First-principles data

Rb2LiYBr6 elpasolite; r²SCAN; density 3.76 g/cm³; energy above competing phases 4 meV/atom; cohesive energy 3.56 eV/atom [experiment: Rb2LiYBr6 (phase not stated): density 3.8 g/cm³ (Ce-doped)]